Simulation summary

| Crystal | Functional | Remark | Segregation energy from its most stable site in bulk Ir (negative if bound) [eV] |
|---|---|---|---|
| grain-boundary diffusion of Y along the Σ11 (113)[1-10] symmetric tilt boundary of fcc Ir | RPBE | the same calculation in r2SCAN missed its lab check | -1.18 |